DFT results

compound & space group & case & functional & remark & work function φ [eV] \\
\hline
LiCo2GaO4 & C2/m & (010) surface, 5.7 Å film & PBE+U & - & 4.49 \\
FeMo2 & P-3m1 & (11-20) surface, 4.3 Å film & GGA-PBEsol & - & 4.69 \\
Mo2Ti & Fmmm, #69 & (010) slab, 6.9-Å-thick slab & LDA & - & 5.08 \\
NbSSe & - & Te_Se in a sheet, 1-in-12 replacement & GGA-PBE & doubtful & 5.58 \\